compound, symmetry, case, functional, harmonic vibrational wavenumber [cm-1], "ω_harm (64-site cell, 1 k-point) [cm-1]", harmonic LVM frequency for ¹⁰B instead of ¹¹B at the defect B site [cm-1]
diamond cubic Si, Fd-3m, "S_Si–B_Si center, charge +1, C3v symmetry, local vibrational mode: the only one, 2-fold degenerate", r2SCAN meta-GGA, 690, 693, 717